DFT results

Crystal, Space group, Functional, V/N [Å³/atom]
SrCuSb, P4/nmm, DFT-r2SCAN, 25.7
Fr5Br4I, Immm, r2SCAN+D3(BJ), 52.9
Al2WO6, P-31m, DFT-HSE06, 9.3
Li2IrBr2Cl4, P-1, optPBE-vdW, 22.7